Computed values

α-Ga2O3 (R-3c) with Ti at 6.25% of the Ga positions and a dopant density of 2.6 × 10²¹ /cm³ (neutral-dopant supercell, cell held at the pristine r2SCAN lattice, point symmetry 1 at the site, spin-orbit coupling omitted) was studied in TASK on r2SCAN geometries (remark: not checked against measurements; another form is close in energy, and other methods may prefer it), where its mean energy of the second-lowest majority-spin titanium d level in the conduction band above the valence band maximum equals 7.34 eV, its E_min − E_VBM of the second-lowest majority-spin Ti d level in the conduction band equals 6.92 eV, its top of the next-to-lowest majority-spin-channel Ti d band inside the conduction band, referenced to the VBM equals 7.95 eV, its occupation of the second-lowest majority-spin Ti d level in the CB equals 0.0 % and its Ti site projection of the second-lowest spin-majority Ti d-derived conduction-band state equals 55 %.